Computed values

[PBE] ScAl2Sb3 (space group No. 187): density of states within about 0.2 eV of the Fermi level = 0.455 states/eV per atom
[WC] Ru2Nb3C2N3 (space group Amm2): density of states within about 0.2 eV of the Fermi level = 0.431 states/eV per atom
[LDA] HfZrNi2Si4 (space group Pm): density of states within about 0.2 eV of the Fermi level = 0.273 states/eV per atom
[PBE+D3(BJ)] YNbAs2Cl2 (space group P-6m2): density of states within about 0.2 eV of the Fermi level = 0.742 states/eV per atom